{"formula": "Cu15Al4Sn", "sg": "P4/mmm, #123", "xc": "r²SCAN", "electrons per atom (filled shells, Cu 3d)": 9.7, "band centre from the Fermi level (filled shells, Cu 3d) [eV]": -3.52, "electrons per atom (filled shells, Al 3p)": 2.7, "band centre from the Fermi level (filled shells, Al 3p) [eV]": -4.12, "electrons per atom (filled shells, Sn 5s)": 1.5, "band centre from the Fermi level (filled shells, Sn 5s) [eV]": -8.30}
{"formula": "murdochite-type Ni6MnO8", "xc": "r2SCAN+U", "electrons per atom (filled shells, Ni 3d)": 8.2, "band centre from the valence band top (filled shells, Ni 3d) [eV]": -2.50, "electrons per atom (filled shells, Mn 3d)": 4.8, "band centre from the valence band top (filled shells, Mn 3d) [eV]": -3.94, "electrons per atom (filled shells, O 2p)": 5.2, "band centre from the valence band top (filled shells, O 2p) [eV]": -3.10}
{"formula": "Sc2N", "sg": "R-3m, #166", "xc": "r²SCAN", "electrons per atom (filled shells, Sc 3d)": 1.7, "band centre from the Fermi level (filled shells, Sc 3d) [eV]": -2.20, "electrons per atom (filled shells, N 2p)": 4.2, "band centre from the Fermi level (filled shells, N 2p) [eV]": -4.35}
{"formula": "FrK3Te2", "sg": "Pmc2_1, #26", "xc": "r2SCAN+rVV10", "electrons per atom (filled shells, K 3p)": 6.0, "band centre from the valence band top (filled shells, K 3p) [eV]": -13.73, "electrons per atom (filled shells, Te 5s)": 1.8, "band centre from the valence band top (filled shells, Te 5s) [eV]": -8.95, "electrons per atom (filled shells, Te 5p)": 5.3, "band centre from the valence band top (filled shells, Te 5p) [eV]": -0.40}
{"formula": "Ce6PuMg2", "sg": "C2/m, #12", "xc": "r²SCAN", "electrons per atom (filled shells, Ce 5d)": 2.5, "band centre from the Fermi level (filled shells, Ce 5d) [eV]": -1.50, "electrons per atom (filled shells, Ce 4f)": 1.1, "band centre from the Fermi level (filled shells, Ce 4f) [eV]": -0.71, "electrons per atom (filled shells, Pu 6d)": 2.1, "band centre from the Fermi level (filled shells, Pu 6d) [eV]": -2.17}
{"formula": "UNi4P2", "sg": "P42/mnm", "xc": "r²SCAN", "electrons per atom (filled shells, U 6d)": 3.2, "electrons per atom (filled shells, U 5f)": 2.9, "band centre from the Fermi level (filled shells, U 5f) [eV]": -1.01, "electrons per atom (filled shells, Ni 3d)": 8.8, "band centre from the Fermi level (filled shells, Ni 3d) [eV]": -2.15, "electrons per atom (filled shells, P 3p)": 3.6}
{"formula": "Pt3Ga2Sb", "sg": "Cmcm, #63", "xc": "r²SCAN", "electrons per atom (filled shells, Sb 5s)": 1.6, "band centre from the Fermi level (filled shells, Sb 5s) [eV]": -10.02, "electrons per atom (filled shells, Sb 5p)": 3.1, "band centre from the Fermi level (filled shells, Sb 5p) [eV]": -4.42}
{"formula": "Sr2TiSi2O8", "sg": "P4bm, #100", "xc": "r²SCAN", "electrons per atom (filled shells, Ti 3d)": 2.0, "band centre from the valence band top (filled shells, Ti 3d) [eV]": -2.35, "electrons per atom (filled shells, Si 3p)": 0.9, "band centre from the valence band top (filled shells, Si 3p) [eV]": -3.72, "electrons per atom (filled shells, O 2p)": 5.1, "band centre from the valence band top (filled shells, O 2p) [eV]": -2.01}
{"formula": "Dion–Jacobson CsNdTa2O7", "sg": "P4/mmm, #123", "xc": "r²SCAN", "electrons per atom (filled shells, Cs 5p)": 6.0, "band centre from the valence band top (filled shells, Cs 5p) [eV]": -6.31, "electrons per atom (filled shells, Nd 5d)": 1.1, "band centre from the valence band top (filled shells, Nd 5d) [eV]": -2.95, "electrons per atom (filled shells, Ta 5d)": 2.4, "band centre from the valence band top (filled shells, Ta 5d) [eV]": -3.84}
{"formula": "PdPt3As", "sg": "Cmcm", "xc": "r²SCAN", "electrons per atom (filled shells, Pd 4d)": 9.2, "band centre from the Fermi level (filled shells, Pd 4d) [eV]": -2.95, "electrons per atom (filled shells, Pt 5d)": 9.0, "band centre from the Fermi level (filled shells, Pt 5d) [eV]": -3.28, "electrons per atom (filled shells, As 4s)": 1.6, "band centre from the Fermi level (filled shells, As 4s) [eV]": -12.78}
{"formula": "Na3BaAs2", "sg": "Immm, #71", "xc": "r2SCAN+rVV10", "electrons per atom (filled shells, Ba 5p)": 6.0, "band centre from the valence band top (filled shells, Ba 5p) [eV]": -13.46, "electrons per atom (filled shells, As 4s)": 1.8, "band centre from the valence band top (filled shells, As 4s) [eV]": -9.31, "electrons per atom (filled shells, As 4p)": 4.6, "band centre from the valence band top (filled shells, As 4p) [eV]": -1.29}
{"formula": "Ca2AgGe2", "sg": "C2/m, #12", "xc": "r²SCAN", "electrons per atom (filled shells, Ag 4d)": 9.8, "band centre from the Fermi level (filled shells, Ag 4d) [eV]": -5.18, "electrons per atom (filled shells, Ge 4s)": 1.6, "band centre from the Fermi level (filled shells, Ge 4s) [eV]": -8.34, "electrons per atom (filled shells, Ge 4p)": 3.7, "band centre from the Fermi level (filled shells, Ge 4p) [eV]": -2.17}
{"formula": "LaZn3Ge2", "sg": "C2/m, #12", "xc": "r²SCAN", "electrons per atom (filled shells, La 5d)": 2.3, "band centre from the Fermi level (filled shells, La 5d) [eV]": -2.88, "electrons per atom (filled shells, La 4f)": 0.2, "band centre from the Fermi level (filled shells, La 4f) [eV]": -1.67, "electrons per atom (filled shells, Zn 3d)": 10, "band centre from the Fermi level (filled shells, Zn 3d) [eV]": -8.09}
{"formula": "LaCu4Sb3", "sg": "P4/mmm", "xc": "r²SCAN", "electrons per atom (filled shells, Sb 5s)": 1.6, "band centre from the Fermi level (filled shells, Sb 5s) [eV]": -10.43, "electrons per atom (filled shells, Sb 5p)": 3.9, "band centre from the Fermi level (filled shells, Sb 5p) [eV]": -4.00}
{"formula": "wurtzite BeO", "sg": "P63mc", "xc": "r²SCAN", "electrons per atom (filled shells, O 2p)": 5.0, "band centre from the valence band top (filled shells, O 2p) [eV]": -2.57}
{"formula": "Tl2FeF6", "sg": "P-1, #2", "xc": "r2SCAN+U", "electrons per atom (filled shells, F 2p)": 5.6, "band centre from the Fermi level (filled shells, F 2p) [eV]": -4.25}